Calculated properties

A surface W atom (bonded to 10 W, and to O of the adsorbate; 0.1 Å above the adsorbate-free surface's top heavy atom; one of 4 alike) beside reacted BuPO3H2 (split into C4H10O2P (on W) and OH (on W)) on bare W(110) (coverage 0.67 per nm²) was studied in r2SCAN on r2SCAN+rVV10 geometries (remark: other products may be lower), where its Bader charge on W in the ground state equals 0.22 e, its W Bader charge (core-hole state, incl. hole charge) equals -0.36 e and its range (max − min) of W 4f7/2 shifts over like atoms in the initial-state approximation equals 0.13 eV.